Calculated properties

Compound & Symmetry & Case & Method & Remark & Result \\
\hline
amorphous carbon-doped silicon oxide (SiCOH) with a methyl/Si molar ratio of two thirds (represented by Si$_{27}$C$_{18}$O$_{45}$H$_{54}$) & - & reaction Si-O + H2S → Si-SH + H-O of one molecule with one Si-O bond, attack on Si bonded to 3 O and 1 C, cleaving one 1.63 Å bond to O that bridges 2 Si at 140°, site chosen for low TS energy & r²SCAN+rVV10 & the glass is a bond-switching model & calculated gap of the cell at Γ (before the molecule comes) 6.12 eV; calculated gap of the cell at Γ (with the molecule beside it, before it reacts) 4.86 eV; calculated gap of the cell at Γ (at the transition state) 4.76 eV; calculated gap of the cell at Γ (in the product) 5.26 eV \\
dissociative attachment of a free electron to TaH$_{2}$ (gas phase, products TaH⁻ and H) & - & - & B2GP-PLYP-D3(BJ)//ωB97X-D3(BJ) & not checked against measurements; a ground state's spin is unsure & thermochemical threshold energy at 0 K 2.05 eV \\
amorphous SiO2 with 4.1 OH per nm² & - & etch step (*O)2SiF2 + HF(g) + iPrOH(g) → (*O)SiF3 + *OH + CH3(CH(CH3)(OH))(g) (HF breaking the Si-O back bond, with iPrOH as the proton's relay; once the site has reacted with 1 HF), at the Si that starts bonded to F at 1.57, F at 1.58, O at 1.60 and O at 1.61 Å, whose 1.61 Å bond breaks, 1.45 nm² cell & r²SCAN+rVV10 & one patch of a glass that a learned potential made; one site of one small amorphous model; the surface is metastable, as it has a lower form & calculated gap of the thin slab with its surface states (before the step) 6.33 eV; calculated gap of the thin slab with its surface states (after the step, with any gaseous product gone) 6.42 eV \\
HF$_{2}$⁻-mediated Si–O bond scission in the SiO$_{2}$ model cluster Si(OSiH$_{3}$)(OH)$_{2}$-OH in water & - & associative pathway, 3 additional explicit waters, etchant concentration 1 mol/L & LC-ωPBE-D3(BJ)/SMD//B3LYP-D4 & this method missed its lab check & Gibbs energy of the product complex relative to the separated reactants (25 °C) 6.1 kJ/mol \\
clean W(110) & - & MoCl5 adsorbed on a full inhibitor layer of trimethoxy(propyl)silane (bound by Si(nPr)(OMe)3 → SiC5H13O2* + CH2O* + ½ H2; 2.0 per nm²), simulation cell cross-section 1.48 nm² & transition-state theory on r²SCAN+rVV10 & not checked against measurements; the reference layer relaxed to a lower form; with estimated vibrations & Arrhenius activation energy of molecular desorption (400 °C) 2.48 eV; log10 of the prefactor of molecular desorption in s⁻¹ (400 °C) 18.7; log10 of the rate constant of molecular desorption in s⁻¹ (250 °C) -5.2; log10 of the rate constant of molecular desorption in s⁻¹ (400 °C) 0.1; log10 of the rate constant of molecular desorption in s⁻¹ (550 °C) 3.5 \\
Σ3 (771)/(113)[1$\bar{1}$0] asymmetric tilt grain boundary in fcc Ag & - & - & PBEsol & not checked against measurements & work of separation 2.08 J/m² \\
LaNi$_{2}$Si & R$\bar{3}$m & - & r²SCAN + SOC & not checked against measurements & squared Drude plasma energy (along a) 31.6 eV²; squared Drude plasma energy (along c) 10.1 eV² \\
amorphous MoO3 with 4.1 OH per nm² (a model of molybdenum's native oxide) & - & reaction O-[C6H11]* + MoO2Cl2 → O-MoO2Cl* + [C6H11]Cl at a full inhibitor layer of 3-hexyne (bound by hexyne + H* → C6H11*; 2.7 per nm²), less one molecule per cell,, 1.46 nm² cell & optB88-vdW//r²SCAN+rVV10 & not checked against measurements; an unconfirmed saddle; one patch of a glass that a learned potential made & transition-state energy (relative to the separated reactants) 1.29 eV; activation barrier (from the adsorbed state) 2.06 eV \\
Co(0001) with adsorbed CH$_{2}$CHOH & - & - & detailed balance with unit sticking on optB88-vdW//rev-vdW-DF2 & the same calculation in rev-vdW-DF2 missed its lab check on binding energies & log10 of the desorption rate constant in s⁻¹ (200 °C) 7.1; log10 of the desorption rate constant in s⁻¹ (300 °C) 8.9; log10 of the desorption rate constant in s⁻¹ (400 °C) 10.1 \\
the reaction Ni(tmeda)(C2H5)Cl* → Ni(tmeda)(C2H4)Cl* + H* on Al/Ni-terminated NiAl(110) & - & tmeda: tetramethylethylenediamine & harmonic transition-state theory on rev-vdW-DF2 & this method missed its lab check on barriers; a bond is so stretched that an adsorbate may be little more than its pieces & log10 of the backward rate constant in s⁻¹ (300 °C, per site at unit coverages) -3.4 \\
Ag2ScAl & Fm-3m & averaged over orientations, single crystal with fully diffuse surfaces & r²SCAN + SOC + a Boltzmann size-effect model & not checked against measurements; its bulk resistivity comes from a calculation that missed its lab check & thin-film resistivity at 295 K (5 nm thick) 32.3 μΩ cm; thin-film resistivity at 295 K (10 nm thick) 25.0 μΩ cm; thin-film resistivity at 295 K (20 nm thick) 21.1 μΩ cm; thin-film resistivity at 295 K (50 nm thick) 19.0 μΩ cm \\
reaction Ru(NH$_{2}$)$_{3}$(g) → Ru(NH$_{2}$)$_{2}$(g) + NH$_{2}$(g) & - & - & CCSD(T)//ωB97X-D3(BJ) & not checked against measurements; a ground state's spin is unsure & bond dissociation energy at 0 K 3.34 eV \\
the reaction SiH3CH3* → SiH2CH3* + H* on Si-terminated PtSi(011) (axes b < a < c) & - & - & RPBE//rev-vdW-DF2 & not checked against measurements & reaction energy (each species adsorbed separately) -1.32 eV \\
gaseous AgS & - & name: silver monosulfide & binary-encounter-Bethe (BEB) theory on Hartree-Fock orbitals with an ωB97M-V threshold & not checked against measurements; Hartree-Fock's electronic state may differ from DFT's & peak total electron-impact ionization cross section 9.21 Å²; electron energy at the peak of the ionization cross section 66 eV \\
interstitial H solute at the (111) twin interface in NiSi with the MnP structure & - & 0.88 solutes per nm² of boundary & PBEsol + Landauer transport & the same calculation in r2SCAN missed its lab check on pure metals' clean boundaries; may not be converged & specific resistance added to the clean boundary's 0.030 fΩ m²; specific resistance 1.50 fΩ m²; mean electron reflection probability 48.3 %; Landauer conductance per area 0.3213 ×10¹⁵ S/m² \\
a-Zr$_{2}$Al$_{2}$O$_{7}$ & - & reaction Al-O + NH3 → Al-NH2 + H-O of one molecule with one Al-O bond, at one 1.79 Å bond picked for a low product, with the attacked Al bonded to 4 O, and the leaving O to 2 Al and 1 Zr at angles of 112° and 135° to the bond, at the transition state & r²SCAN+rVV10 & a learned potential made the glass; other bonds change too; the attacked bond doesn't fully break & Bader charge of the attacked Al 2.49 e; Bader charge of the leaving O -1.46 e; Bader charge of the molecule's N -1.60 e; Bader charge of the transferred H 0.61 e \\
5L-WS$_{2}$ in the AbA/BcB/AbA/BaB/AbA stacking configuration & - & site order: bottom to top, uppercase = anion & rev-vdW-DF2 with spin-orbit coupling & not checked against measurements & conduction band minimum relative to the vacuum above (at 0.53 of the way from Γ to K) -4.361 eV; share of the conduction band minimum on layer 1 from the bottom 11 %; share of the conduction band minimum on layer 2 from the bottom 22 %; share of the conduction band minimum on layer 3 from the bottom 41 %; share of the conduction band minimum on layer 4 from the bottom 16 %; share of the conduction band minimum on layer 5 from the bottom 10 % \\
2H-MoTe$_{2}$ & - & Re at the Mo position, atoms exchanged with reservoirs of the pure elements & HSE06 & a hybrid suits this metal reservoir poorly; not checked against measurements & formation energy with Fermi level in mid gap 1.19 eV; most stable charge with Fermi level in mid gap 1 e; formation energy with Fermi level at valence band top (charge +1) 0.59 eV; formation energy with Fermi level at valence band top (charge 0) 1.33 eV; formation energy with Fermi level at valence band top (charge -1) 2.38 eV \\
isolated slab with 6 metal-atom layers built from bulk P21/c HfO$_{2}$ in the (001) orientation & - & 2×1 cell, bare, doped with 2 N for O and 1 O vacancy per 53 Å² cell, dopants in the second cation layer & one-shot HSE06 on r²SCAN+rVV10 orbitals and geometries & not checked against measurements & solution energy (taking up NH3 and giving off H2O) 3.102 eV per N \\
amorphous In-Ga-O with In:Ga = 1:1 & - & Ga atom (bonded to 5 O; 3.22 Å from the defect) at an O vacancy holding two H (charge 0; as two H on metals; the missing O was bonded to 1 In and 2 Ga; nearest metals Ga at 1.9 Å, Ga at 2.0 Å, In at 2.2 Å, In at 3.2 Å and Ga at 3.2 Å) & HSE06 on r²SCAN geometries & such values missed their lab check; a learned potential made the glass; the sign means little, as η is near 1 & quadrupole coupling C_Q of ⁷¹Ga -19.6 MHz \\
SbF$_{3}$⁺ + F + 2e⁻ channel in electron ionization of gaseous SbF$_{4}$ & - & - & ωB97M-V//ωB97X-D3(BJ) & not checked against measurements & thermochemical threshold energy at 0 K 13.63 eV \\
trigonal Te & P3121 & B on Te's site & DD-RSH-CAM & an unsure finite-size correction; spin-orbit coupling matters here, and is left out; a charge may not be stable; this method missed its lab check & transition level above valence band (-1/-3) 0.28 eV; transition level below conduction band (-1/-3) 0.16 eV \\
Si(100)-(2×1):H with one H on each dimer atom & - & etch step (*Si)2(*SiH)SiH + HF(g) + HF(g) → (*Si)2(*SiH)SiF + HF(g) + H2(g) (HF replacing H, with a second HF as the proton's relay), 1.18 nm^2 surface supercell & rev-vdW-DF2//r²SCAN+rVV10 & not checked against measurements & co-adsorption energy of both molecules before reaction (negative if bound) -0.48 eV; reaction energy (from the separated reactants to the separated products) -0.98 eV; reaction energy (from the separated reactants to the adsorbed products, before desorption) -1.37 eV; desorption energy of both gaseous products 0.38 eV \\
bare, unpassivated (100) TiN & - & C atom (bonded to H, O and 2 C) of intact adsorbed AlMe2(OiPr), adsorbed at a surface density of 0.86 × 10¹⁴ per cm² & RPBE ΔSCF on r²SCAN+rVV10 geometries & its lab check passed, but had no case like this; the hole is probably overscreened in this small cell & core-level C 1s binding energy (from the Fermi level, calibrated to one measured line) 287.70 eV \\
low-density a-InGaZnO$_{4}$ model with ρ = 4.75 g·cm⁻³ & - & 96 O atoms, non-defective cell, melt-quench realization 3 & r2SCAN & not checked against measurements; a learned potential made the glass & mean initial-state O 1s binding-energy shift (of the 4 bonded to 1 In and 2 Zn, relative to the mean of all) -0.43 eV; mean initial-state O 1s binding-energy shift (of the 4 bonded to 1 In and 3 Zn, relative to the mean of all) -0.34 eV \\
C$_{2}$H$_{6}$ on a free-standing MoS$_{2}$ monolayer & - & molecular adsorption, coverage 0.72 nm⁻² & r²SCAN+rVV10 & - & deformation energy of the surface 0.00 eV; deformation energy of the adsorbate 0.00 eV; interaction energy of the deformed adsorbate and surface -0.19 eV; nonlocal dispersion term of the adsorption energy -0.15 eV \\
Rh & Fm$\bar{3}$m & intrinsic SF on (111) & r2SCAN & rough & expansion normal to the fault 0.00 Å \\
Al5Mo & R-3c & 0.2 at.% excess Mo & RPBE + transition-state theory with r²SCAN vibrations & the same calculation in r2SCAN missed its lab check on diffusion in compounds; a lower path may exist & Arrhenius activation energy at 300 °C of the net-transport (not tracer) diffusivity of Al (in the basal plane) 0.88 eV; log10 of the net-transport (not tracer) diffusivity of Al in cm²/s at 100 °C (in the basal plane) -14.2; log10 of the net-transport (not tracer) diffusivity of Al in cm²/s at 300 °C (in the basal plane) -10.1; log10 of the net-transport (not tracer) diffusivity of Al in cm²/s at 400 °C (in the basal plane) -9.0 \\
gas-phase reaction GeCl2(CO) → GeCl2 + CO & - & - & ωB97M(2)//PBE0-D3(BJ) & not checked against measurements; a ligand is only loosely held & bond dissociation enthalpy at 298 K 9.3 kJ/mol \\
water attack facilitated by NH$_{3}$(aq) on the SiN_x model cluster Si(OH)$_{3}$-NHSiH$_{3}$ with rupture of the Si–N bond & - & associative pathway, 3 additional explicit waters, etchant concentration 1 mol/L & ωB97M-V/SMD//B3LYP-D4 & this method missed its lab check & electronic energy of the third intermediate relative to the separated reactants (adduct) -45.1 kJ/mol; electronic energy of the fourth transition state relative to the separated reactants (Si-N breaks) -39.2 kJ/mol; electronic energy of the product complex relative to the separated reactants -74.1 kJ/mol \\
the reaction SiH3N(CH3)2* → N(CH3)2* + SiH3* on Si-terminated ZrSi2(021) (axes c < a < b) & - & - & optB88-vdW//rev-vdW-DF2 & the same calculation in rev-vdW-DF2 missed its lab check; the path may rise further; only an estimate, as no saddle converged & activation barrier from the adsorbed reactant 0.15 eV; energy of the transition state relative to the gas-phase reactant -0.88 eV \\
HCOOH on O-precovered Mo(110) (10.7 O/nm²) & - & cell cross-section 1.12 nm^2 & rev-vdW-DF2 & this method missed its lab check on clean surfaces; the layer rearranges into a lower form than its reference & adsorption energy (negative if bound) -1.12 eV; change in adsorption energy from the clean surface (positive if weaker) 0.57 eV \\